First-principles data

DFT (r2SCAN) gives Cu6NbY2 in P6/mmm a volume per atom of 16.0 Å3/atom.
hybrid DFT (HSE06) gives ScBiO4 in Cmmm (+0.5% biaxial strain in the (010) plane) a volume per atom of 12.9 Å3/atom.